| formula | symmetry | system | theory | result |
|---|---|---|---|---|
| Cu3Zn | P63/mmc | - | DFT (PBEsol) | electronic density of states near the Fermi level (within about 0.2 eV) 0.265 states/eV per atom |
| Ti2NbAl3(11-20) surface | P-3m1 | 9.0 Å thick layer | DFT (PBEsol) | electronic density of states near the Fermi level (within about 0.2 eV) 0.886 states/eV per atom |
| Hf3Fe2In(110) surface | P4/mmm | 12.9 Å thick layer | vdW-DF-cx | electronic density of states near the Fermi level (within about 0.2 eV) 0.749 states/eV per atom |
| K2Pd2CoS4(110) surface | Fmmm | 7.9 Å thick layer | DFT (LDA) | electronic density of states near the Fermi level (within about 0.2 eV) 0.655 states/eV per atom; degree of spin polarisation around EF -83.96 %; highest spin moment of any atom 1.430 μB |
| NiAuIn2 | - | thin (11-20)-oriented layer, approximately 8 Å thick, with Al on the outermost In sites | DFT (r2SCAN) | electronic density of states near the Fermi level (within about 0.2 eV) 0.447 states/eV per atom |
| CaPtGa(11-20) surface | P-6m2 | 8.6 Å thick layer | DFT (PBEsol) | electronic density of states near the Fermi level (within about 0.2 eV) 0.571 states/eV per atom |
| V8N | P42/mnm | (100) surface, 17.2 Å film | HISS | electronic density of states near the Fermi level (within about 0.2 eV) 0.653 states/eV per atom |
| Cr4Ga | I4/m | - | DFT (r2SCAN) | electronic density of states near the Fermi level (within about 0.2 eV) 0.667 states/eV per atom |